compound; case; theory; remark; In 3d chemical shift in binding energy, referenced to the average of all In sites in the defect-free film [eV]
amorphous InGaZnO4 of low density (5.53 g/cm³); "In atom (with a share of the trapped electrons; neighbours O at 2.16, 2.16, 2.20 and 2.25 Å; nearest metal Ga at 2.65 Å; 1.69 Å from the defect) at an O vacancy (charge 0; the missing O was bonded to 3 In and 1 Ga; nearest metals In at 1.7 Å, Ga at 1.8 Å, In at 2.4 Å, In at 2.6 Å and Zn at 3.3 Å)"; HSE06 ΔSCF on r2SCAN geometries; "not checked against measurements; a learned potential made the glass"; -0.51